First-principles data

Within r2SCAN, Ba2Ni5Si4 (space group C2/m) (remark: metallic, and in good metals electrons carry most of the heat) is found to have an electronic thermal conductivity κe at room temperature estimated using the Wiedemann-Franz law of 11 W/m-K, a Pugh ratio (K/G) of 2.68, a longitudinal sound velocity of 4.42 km/s, a transverse wave speed cT of 2.21 km/s, a Debye-averaged speed of sound of 2.48 km/s, a ΘD of 280 K and a κL,min of 0.71 W/m-K.
Mg5RhCu4 (space group P4/mmm) was studied in r2SCAN, where its optical absorption per unit volume of a small spherical particle in water between 400 and 700 nm equals 18 μm²/μm³ and its optical absorption per unit volume of a small spherical particle in water between 700 and 1350 nm equals 2.7 μm²/μm³.